Calculated properties

1. BaZrO3 in R-3c, interstitial Ba, in the growth that favours it most: r2SCAN with HSE06 band edges formation energy with Fermi level in mid gap 4.10 eV
2. BaAu2In2 in C2/m, 197Au Mössbauer spectrum: r2SCAN meta-GGA quadrupole splitting (Au) 2.38 mm/s, field gradient Vzz (Au) 20.7 ×10²¹ V/m², field gradient's asymmetry (Au) 0.74
3. SnS(100) deposited on ScPdSb(110): r2SCAN+rVV10 with HSE06 band edges (remark: this method missed its lab check) conduction offset (film less substrate) -0.21 eV
4. tetragonal MoRh$_2$Pt$_6$ in P4$_2$/mnm: r2SCAN meta-GGA field gradient's asymmetry (Mo) 0.13
5. tetragonal scheelite BVO, tin-on-bismuth substitution: r2SCAN with HSE06 band edges classical barrier to nonradiative capture (hole capture at charge -1) 0.38 eV
6. orthorhombic Sr$_2$Ga in Cmcm: r2SCAN meta-GGA magnetic moment 0.00 μB/atom
7. trigonal YScIrO$_6$ in P$\bar{3}$1c: r2SCAN meta-GGA magnetic moment 0.00 μB/atom
8. C20H18FeO in P21: r2SCAN+rVV10 mean Bader charge (H) 0.05 e
9. monoclinic Ca$_2$SnIrO$_6$ in P2$_1$/c, 193Ir Mössbauer spectrum: r2SCAN meta-GGA quadrupole splitting (Ir) -4.73 mm/s, field gradient Vzz (Ir) -28.9 ×10²¹ V/m², field gradient's asymmetry (Ir) 0.61
10. rhombohedral TlIrO$_3$ in R$\bar{3}$: r2SCAN+rVV10 field gradient Vzz (Ir) -17.9 ×10²¹ V/m², field gradient's asymmetry (Ir) 0.00, quadrupole coupling size (Ir) 352 MHz, highest NQR line (Ir) 176 MHz
11. trigonal TmAcWO$_6$ in P312, gadolinium-on-actinium substitution, under the most favorable growth conditions for the defect: r2SCAN with HSE06 band edges formation energy with Fermi level in mid gap 0.86 eV
12. monoclinic InAl$_2$N$_3$ in Cc: r2SCAN meta-GGA refractive indices for light polarised (at θ = 33° from z and φ = 180° from x) 2.252, refractive indices for light polarised (at θ = 57° from z and φ = 0° from x) 2.279
13. tetragonal Rh$_4$PtZn$_2$Sn in P4/mmm: r2SCAN meta-GGA field gradient Vzz (Pt) -2.99 ×10²¹ V/m², field gradient's asymmetry (Pt) 0.00
14. cubic HfMnFe$_4$ in F$\bar{4}$3m: r2SCAN meta-GGA energy above hull 9 meV/atom
15. trigonal AuNb$_2$Te$_4$ in P3m1: r2SCAN+rVV10 field gradient Vzz (Au) -17.4 ×10²¹ V/m², field gradient's asymmetry (Au) 0.00, quadrupole coupling size (Au) 230 MHz, highest NQR line (Au) 115 MHz
16. orthorhombic ordered Mg$_{0.5}$Cd$_{0.5}$Se in Pmc2$_1$: r2SCAN+rVV10 and r2SCAN hole polaron mass 1.7 m_e
17. triclinic Ba$_3$Nb$_2$O$_2$(PO$_4$)$_4$ in P$\bar{1}$, fluorine-on-oxygen substitution, most favourable growth environment for this defect, position 2i, (x, y, z) = (0.23, 0.57, 0.6): r2SCAN with HSE06 band edges (remark: further charges may be stable) formation energy with Fermi level in mid gap -0.67 eV
18. NbAs(001) on top of BaHCl(001): r2SCAN+rVV10 (remark: this method failed a lab check: work of separation) work of separation 0.28 J/m²
19. orthorhombic Zr$_2$PtCu in Amm2: r2SCAN meta-GGA magnetic moment 0.00 μB/atom
20. tetragonal ordered Mg$_{0.2}$Cd$_{0.8}$Te in I$\bar{4}$m2: r2SCAN+rVV10 rms displacement along one axis at 298 K (Mg) 0.152 Å, rms displacement along one axis at 298 K (Cd) 0.163 Å, rms displacement along one axis at 298 K (Te) 0.142 Å
21. orthorhombic Zr$_3$O$_3$N$_2$ in Cmcm, nitrogen antisite on the oxygen site, Wyckoff position 4c at (0, 0.75, 0.25), growth conditions giving the defect its lowest formation energy: r2SCAN with HSE06 band edges (remark: further charges may be stable) formation energy with Fermi level in mid gap 0.48 eV
22. cubic La$_5$Ir$_3$In$_2$ in I2$_1$3, 193Ir Mössbauer spectrum: r2SCAN meta-GGA quadrupole splitting (Ir) 5.95 mm/s, field gradient Vzz (Ir) 34.0 ×10²¹ V/m², field gradient's asymmetry (Ir) 0.93
23. monoclinic Sc$_8$RhCu$_2$ in C2/m: r2SCAN meta-GGA energy above hull 4 meV/atom
24. Si2ON2 in Cmc21, Si on N's site: r2SCAN with HSE06 band edges (remark: further charges may be stable) transition level above valence band (+3/+2) 1.11 eV, transition level below conduction band (+3/+2) 5.50 eV, transition level above valence band (+2/+1) 1.13 eV, transition level below conduction band (+2/+1) 5.48 eV
25. HoNi2Ge2 in I4/mmm: r2SCAN meta-GGA width of hyperbolic range 0.00 eV
26. rhombohedral La$_2$Ru$_3$Zn in R$\bar{3}$m: r2SCAN + spin-orbit coupling orbital moments (spins along c, La) -0.005 μB, orbital moments (spins along c, Ru) 0.047 μB, orbital moments (spins along a, Ru) 0.044 μB
27. cubic Pr$_3$Au$_3$Sb$_4$ in I$\bar{4}$3d, 197Au Mössbauer spectrum: r2SCAN+rVV10 quadrupole splitting (Au) -0.11 mm/s, field gradient Vzz (Au) -1.01 ×10²¹ V/m², field gradient's asymmetry (Au) 0.00
28. orthorhombic LuThPt$_2$ in Amm2: r2SCAN meta-GGA field gradient's asymmetry (Th) 0.12
29. hexagonal Rb$_3$AuO (rubidium auride oxide) in P6$_3$/mmc, 197Au Mössbauer spectrum: r2SCAN+rVV10 quadrupole splitting (Au) -0.22 mm/s, field gradient Vzz (Au) -2.08 ×10²¹ V/m², field gradient's asymmetry (Au) 0.00
30. tetragonal MgMn$_2$Pt$_3$ in P4/mmm: r2SCAN + spin-orbit coupling orbital moments (spins along c, Mn) 0.027 μB, orbital moments (spins along a, Mn) 0.017 μB
31. amorphous Co56B35Si9: r2SCAN meta-GGA (remark: a learned potential made the glass) Young's modulus 193.026 GPa
32. monoclinic La$_3$Ir$_2$Ga$_4$ in C2/m, 193Ir Mössbauer spectrum: r2SCAN meta-GGA quadrupole splitting (Ir) 6.24 mm/s, field gradient Vzz (Ir) 38.2 ×10²¹ V/m², field gradient's asymmetry (Ir) 0.60